Computed values

[vdW-DF2] MoCl₅ on the bare ruthenium (0001) surface, molecular adsorbate, areal density 0.99 nm⁻²: shortest bond from adsorbate Mo to surface Ru = 2.51 Å